In diffusion along the (11-21)[1-100] symmetric tilt grain boundary in hcp Ru by RPBE (remark: the same calculation in r2SCAN missed its lab check) → energy of the substitutional In above the most stable state of In there 0.00 eV, energy of the pair of substitutional In and a vacancy on Ru sites above the most stable state of In there 1.21 eV
In diffusion along the coincidence-site-lattice interface between Cu(111) and Ru(0001), near-coincidence match 13:12, rotated through 16.1°, Ru layer strained in plane by -2.7% and -2.7% by RPBE (remark: the same calculation in r2SCAN missed its lab check; an idealized interface) → energy of the substitutional In above the most stable state of In there 0.00 eV, energy of the pair of substitutional In and a vacancy on Cu sites above the most stable state of In there 0.53 eV